Crystal; System; Method; Remark; Result
amorphous In-Ga-Zn oxide (In:Ga:Zn = 1:3:2); "O atom (neighbours Ga at 1.84 Å (which has 4 O), Ga at 1.92 Å (3 O), In at 2.14 Å (5 O); 3.29 Å from the defect) at an O vacancy holding one H (charge -1; as H on metal; the missing O was bonded to 3 Ga; nearest metals Ga at 1.6 Å, Ga at 1.8 Å, Ga at 2.1 Å, Ga at 3.4 Å and Ga at 3.6 Å)"; r²SCAN; "such values missed their lab check; a learned potential made the glass; metals trap two of the electrons, and in HSE06 such forms are almost never as stable as charge +1"; "¹⁷O NMR quadrupolar coupling parameter C_Q 3.89 MHz; electric-field-gradient (EFG) asymmetry η 0.45"
amorphous In-Ga-Zn oxide (In:Ga:Zn = 3:1:1); "O atom (bonded to 2 In, 1 Ga and 1 Zn; 2.99 Å from the defect) at an O vacancy holding one H (charge -1; as H on metal; the missing O was bonded to 2 In and 2 Zn; nearest metals Zn at 2.0 Å, In at 2.3 Å, In at 2.4 Å, Ga at 2.5 Å and Zn at 2.6 Å)"; HSE06 on r2SCAN geometries; "such values missed their lab check; a learned potential made the glass; it may ionize in a larger cell; metals trap two of the electrons, and in HSE06 such forms are almost never as stable as charge +1"; ¹⁷O NMR quadrupolar coupling parameter C_Q -1.87 MHz
indium zinc oxide (amorphous, 1 In per 3 Zn); "O atom (bonded to 1 In and 3 Zn; 2.72 Å from the defect) at an O vacancy (charge +2; the missing O was bonded to 1 In and 3 Zn; nearest metals Zn at 2.1 Å, In at 2.2 Å, Zn at 2.3 Å, Zn at 2.4 Å and In at 3.4 Å)"; LAK on r2SCAN geometries; "such values missed their lab check; a learned potential made the glass; includes a lasting rearrangement of the glass"; ¹⁷O NMR quadrupolar coupling parameter C_Q 3.40 MHz
InGaZnO4 (amorphous); O atom (bonded to 2 In and 1 Ga at 1.82 to 2.11 Å), defect-free, melt-quenched sample 7; r²SCAN; "such values missed their lab check; a learned potential made the glass"; "¹⁷O NMR quadrupolar coupling parameter C_Q 5.86 MHz; electric-field-gradient (EFG) asymmetry η 0.38"